Calculated properties

[B3LYP] chalcopyrite CdGeP2 (I-42d): computed energy gap = 1.51 eV; vs measured: band gap = 1.8 eV
[an optimally tuned hybrid with spin-orbit coupling] SrMg3SiN4 (I41/a), r2SCAN-optimized structure: computed energy gap = 4.29 eV; vs measured: optical gap = 3.9 eV (tetragonal, UCr4C4-type)